Simulation summary

tetragonal GaSc$_{2}$InN$_{4}$ (space group I$\bar{4}$m2) (+1.5% shear, axes [100] and [001]) was studied in DFT (PBE), where its mean nearest-neighbor separation equals 2.171 Å, its shortest In–neighbor distance in the first coordination shell equals 2.265 Å and its maximum first-shell bond length around indium equals 2.306 Å.
hexagonal MoTiN$_{2}$ (space group P$\bar{6}$) ((0001) biaxial strain, ε$_{∥}$ = +4.5%, ε$_{⊥}$ = 0) was studied in DFT (PBEsol), where its mean nearest-neighbor separation equals 2.062 Å, its shortest N–neighbor distance in the first coordination shell equals 2.017 Å and its maximum first-shell bond length around nitrogen equals 2.159 Å.
Within DFT (PBEsol), LuGdO3 (space group P3m1) (on the lattice of LaGdO3) is found to have a mean nearest-neighbor separation of 2.299 Å and an average of the 7 shortest interatomic distances from the Lu site of 2.446 Å.
Within DFT (PBEsol), orthorhombic ZnMg$_{3}$S$_{3}$Se (space group Pmm2) ((001) biaxial strain, ε$_{∥}$ = -3%, ε$_{⊥}$ = 0) is found to have a mean nearest-neighbor separation of 2.363 Å, a shortest S–neighbor distance in the first coordination shell of 2.302 Å and a maximum first-shell bond length around sulfur of 2.406 Å.
Within PBE+D3(BJ), monoclinic MoWS$_{2}$Se$_{2}$ (space group Cm) (under uniaxial strain of +1.6% in the [010] direction, other dimensions fixed) is found to have a mean nearest-neighbor separation of 2.448 Å, a shortest S–neighbor distance in the first coordination shell of 2.403 Å and a maximum first-shell bond length around sulfur of 2.421 Å.
trigonal Mo$_{2}$W (space group P$\bar{3}$m1) (lattice parameters set to NbMo$_{2}$ values) was studied in DFT (PBE), where its mean nearest-neighbor separation equals 2.767 Å and its average of the 8 shortest interatomic distances from the W site equals 2.775 Å.
TaPbSe2 (space group P-6m2) (+6.75% shear strain between [0001] and [1-100]) was studied in DFT (PBE), where its mean nearest-neighbor separation equals 2.731 Å, its shortest Se–neighbor distance in the first coordination shell equals 2.608 Å and its maximum first-shell bond length around selenium equals 2.612 Å.
An atomically thin sheet of cobalt(IV) oxide (CoO$_{2}$) (uniaxial ΔL/L$_{0}$ = +0.8% along the in-plane direction orthogonal to a shortest lattice vector) was studied in DFT (PBEsol), where its mean nearest-neighbor separation equals 1.861 Å, its height difference Δz between the highest and lowest atoms equals 1.860 Å, its shortest O–neighbor distance in the first coordination shell equals 1.861 Å, its maximum first-shell bond length around oxygen equals 1.867 Å and its resulting in-plane strain in the transverse direction equals -0.269 %.
orthorhombic AlTiBi$_{2}$O$_{6}$ (space group Amm2) (under uniaxial strain of +2% in the [010] direction, other dimensions fixed) was studied in DFT (PBEsol), where its mean nearest-neighbor separation equals 1.956 Å, its shortest O–neighbor distance in the first coordination shell equals 1.870 Å and its maximum first-shell bond length around oxygen equals 2.245 Å.
Within DFT (PBE), an atomically thin sheet of ReTa$_{4}$S$_{10}$ is found to have a mean nearest-neighbor separation of 2.448 Å, a height difference Δz between the highest and lowest atoms of 3.139 Å, an a-axis lattice constant of 3.302 Å, a unit-cell edge length b of 28.53 Å and an average of the 6 shortest interatomic distances from the Re site of 2.413 Å.
orthorhombic Zn$_{2}$Ga$_{2}$Sr (space group Imm2) was studied in DFT (PBE) (remark: doubtful), where its mean nearest-neighbor separation equals 2.740 Å.
Within DFT (r2SCAN), hexagonal Co$_{6}$MgP$_{4}$ (space group P$\bar{6}$m2) (under uniaxial strain of +2% in the [0001] direction, other dimensions fixed) is found to have a mean nearest-neighbor separation of 2.255 Å, a shortest Mg–neighbor distance in the first coordination shell of 2.697 Å and a maximum first-shell bond length around magnesium of 2.821 Å.
Sn3Si5 (space group Cmm2) (+2% uniaxial strain along [100], other dimensions held) was studied in DFT (PBEsol), where its mean nearest-neighbor separation equals 2.484 Å, its shortest Si–neighbor distance in the first coordination shell equals 2.415 Å and its maximum first-shell bond length around silicon equals 2.607 Å.
Within DFT (PBEsol), an atomically thin sheet of SnTaSe$_{4}$ is found to have a mean nearest-neighbor separation of 2.607 Å, a height difference Δz between the highest and lowest atoms of 3.123 Å, an a-axis lattice constant of 3.614 Å, a unit-cell edge length b of 6.717 Å and an average of the 6 shortest interatomic distances from the Ta site of 2.589 Å.
Within DFT (PBE), rhombohedral AlGa$_{2}$ScO$_{6}$ (space group R3) (lattice parameters set to ScIn$_{2}$AlO$_{6}$ values) is found to have a mean nearest-neighbor separation of 2.009 Å and an average of the 6 shortest interatomic distances from the Ga site of 2.153 Å.
tetragonal Pt$_{3}$Sb (space group I4/mmm) (+2.25% shear, axes [100] and [001]) was studied in DFT (PBE) (remark: doubtful: the cells may differ in a second way, such as a distortion that only some of them made, so their differences needn't come from the stated change), where its mean nearest-neighbor separation equals 2.754 Å, its shortest Pt–neighbor distance in the first coordination shell equals 2.711 Å and its maximum first-shell bond length around platinum equals 3.232 Å.